Within LAK on r2SCAN geometries, an O atom (bonded to 1 Ga and 2 Zn; 1.75 Å from the defect) at an O vacancy holding two H (charge +2; as one H on metal and a hydroxyl; the missing O was bonded to 2 Ga and 1 Zn; nearest metals Ga at 1.7 Å, Zn at 2.1 Å, Ga at 2.9 Å, Ga at 3.1 Å and Zn at 3.3 Å) in amorphous phase of In-Ga-Zn-O with 1:2:1 cation stoichiometry (remark: such values missed their lab check; a learned potential made the glass; includes a lasting rearrangement of the glass; the sign means little, as η is near 1) is found to have a quadrupole coupling C_Q of ¹⁷O of -3.39 MHz.
An O atom (bonded to 3 In; 2.80 Å from the defect) at an O vacancy holding one H (charge +1; as H on metal; the missing O was bonded to 2 In and 2 Zn; nearest metals Zn at 2.2 Å, Zn at 2.3 Å, In at 2.3 Å, In at 2.6 Å and In at 3.0 Å) in indium zinc oxide (amorphous, 2 In per 1 Zn) was studied in HSE06 on r2SCAN geometries (remark: such values missed their lab check; a learned potential made the glass), where its quadrupole coupling C_Q of ¹⁷O equals 5.84 MHz.
An O atom (bonded to 1 In and 2 Ga; 3.03 Å from the defect) at an O vacancy (charge +2; the missing O was bonded to 2 In and 1 Ga; nearest metals Ga at 2.0 Å, In at 2.3 Å, In at 2.6 Å, Ga at 2.9 Å and Ga at 3.7 Å) in indium gallium oxide (amorphous, 2 In per 1 Ga) was studied in HSE06 on r2SCAN geometries (remark: such values missed their lab check; a learned potential made the glass), where its quadrupole coupling C_Q of ¹⁷O equals 5.43 MHz.
Within LAK on r2SCAN geometries, an O atom (bonded to 3 Ga at 1.83 to 2.04 Å) in amorphous phase of In-Ga-Zn-O with 1:4:1 cation stoichiometry (quenched sample no. 5, free of defects) (remark: such values missed their lab check; a learned potential made the glass) is found to have a quadrupole coupling C_Q of ¹⁷O of 3.97 MHz.